{"compound": "monoclinic (P21/c) HfO2 with N on 3.12% of the anion sites and H on 3.12% of the anion sites", "system": "stress-free, Hf32O60N2H2 cell", "method": "r2SCAN+rVV10", "remark": "not checked against measurements", "calculated energy band gap (counting any defect levels) [eV]": 4.3}